When Ni1 Ru2 Sn3 (Cmmm) is calculated with PET-OMat-S (machine-learned potential) (remark: without LO-TO splitting), the highest phonon wavenumber at q = 0 (without LO–TO splitting) is 238 cm^-1.
When chalcopyrite CdSiAs2 (I-42d) (at 2 GPa) is calculated with GGA-PBEsol, the mean atomic volume is 23.1 Å^3/atom.
We ran GGA-PBEsol on Co3 Rh2 (I4/mmm) (P = 4 GPa) and found that its mean atomic volume is 11.5 Å^3/atom.
When As3 Ga1 In4 Sb2 (Cm) (+1% isotropic strain within the (100) plane) is calculated with GAM, the mean atomic volume is 33.0 Å^3/atom.